Simulation summary

1. VWSSe3 [P3m1]: rev-vdW-DF2 DOS within ~0.2 eV of E_F 0.569 states/eV per atom, electron spin polarization in an energy window around E_F -2.09 %, maximum site-projected spin moment 0.116 μ_B
2. CuScO2 [P4/mmm]: LDA DOS within ~0.2 eV of E_F 0.278 states/eV per atom, mean Fermi velocity ⟨v_F⟩ 5.501 10⁵ m/s
3. anti-NiAs-type niobium nitride, biaxially strained by +2.4% in the (0001) plane, cell otherwise fixed: PBEsol DOS within ~0.2 eV of E_F 0.236 states/eV per atom, mean Fermi velocity ⟨v_F⟩ 4.616 10⁵ m/s, strain energy per atom 29.36 meV atom⁻¹, mean biaxial stress (tension positive) 18.07 GPa
4. GdCuInO4 [I4mm], pressurized to 4 GPa: PBEsol (remark: doubtful) DOS within ~0.2 eV of E_F 0.107 states/eV per atom, electron spin polarization in an energy window around E_F 6.38 %
5. Mo2S3 [P21/m]: GFN1-xTB (tight binding) (remark: doubtful: it relaxed to a cell whose proportions differ from the given one's by over 8%) DOS within ~0.2 eV of E_F 0.213 states/eV per atom
6. iron palladium [R-3m], ε_biax = -3% in the (10-10) plane: PBE DOS within ~0.2 eV of E_F 0.948 states/eV per atom, mean Fermi velocity ⟨v_F⟩ 3.624 10⁵ m/s, electron spin polarization in an energy window around E_F -72.00 %, maximum site-projected spin moment 2.978 μ_B, strain energy per atom 23.02 meV atom⁻¹, mean biaxial stress (tension positive) -9.004 GPa; vs measured: unstrained FePd (CuAuI type, P4/mmm): ordered moment 2.85 μB (for Fe)
7. Ti2WGe6 [C222], ε_biax = +1.5% in the (001) plane: r2SCAN DOS within ~0.2 eV of E_F 0.293 states/eV per atom, strain energy per atom 6.325 meV atom⁻¹, mean biaxial stress (tension positive) 4.392 GPa
8. NbMoS4 [P-6m2], under uniaxial strain of +1.5% in the [11-20] direction: PBE+D3(BJ) DOS within ~0.2 eV of E_F 0.434 states/eV per atom, strain energy per atom 1.955 meV atom⁻¹, σ_uniaxial (tensile > 0) 2.569 GPa